Crystal  Symmetry  Theory  Coherence length without defects in r2SCAN [nm]  London penetration depth without defects in r2SCAN [nm]  Product of λ and the phonons' mean square energy [meV²]  Logarithmic mean energy of the phonons that couple in r2SCAN [meV]
BaPtAl3  I4mm, #107  r2SCAN meta-GGA  684  50  196  14.5